Formula; Symmetry; Case; Method; Cubic forces at classical thermal displacements percent of harmonic; Four phonon percent of heat carrying phonons scattering; Tunnelling percent of conductivity
Sr₂GeO₄; Fddd, #70; T = 600 K; r²SCAN; 24; 11; 17
Ag₃TaTe₄; P-43m, #215; T = 600 K; r2SCAN+rVV10; 29; 42; 8
GaS₂; P-1, #2; T = 300 K; r2SCAN+rVV10; 18; 15; 1
RhPTe; Pbca, #61; T = 300 K; r²SCAN; 12; 3; 1
SmCrS3; Pnma; at 600 K; r²SCAN; 22; 10; 12
Mg₃ZnTe₄; P-43m, #215; T = 300 K; r2SCAN+rVV10; 22; 19; 1
W₃MoSe₄S₄; P-6m2, #187; T = 600 K; r2SCAN+rVV10; 17; 7; 0.00
Hg₂WO₄; C2/c, #15; T = 600 K; r2SCAN+rVV10; 22; 29; 23
BaAg₂ZnF₈; P-1, #2; T = 300 K; r²SCAN; 24; 12; 20
Al5C3N; P63mc; at 600 K; r²SCAN; 18; 8; 6
NiScF6; R-3; at 600 K; r2SCAN+U; 29; 21; 24
Ho3CuGeS7; P63; at 300 K; r²SCAN; 17; 7; 10
M'-type LuTaO₄; -; T = 300 K; r²SCAN; 14; 8; 7
weberite-type Sm₃TaO₇; C222₁, #20; T = 600 K; r²SCAN; 21; 25; 42
I-Cu₂WS₄; -; T = 300 K; r2SCAN+rVV10; 17; 11; 2
WMo₃Te₂Se₆; P3m1, #156; T = 300 K; r2SCAN+rVV10; 12; 2; 0.00